{"compound": "Rb5H3Cl2", "space_group": "C2/m", "system": "(010) surface, 6.5 Å film", "method": "GGA-PBEsol", "remark": "doubtful: the cells may differ in a second way, such as a distortion that only some of them made, so their differences needn't come from the stated change", "calculated band gap [eV]": 2.71}
{"compound": "tetragonal ScYTe", "space_group": "P4/nmm, no. 129", "system": "neutral scandium on the yttrium site (Sc_Y), vs. pure elements, 24 atoms/cell", "method": "r²SCAN", "formation energy [eV]": 0.53}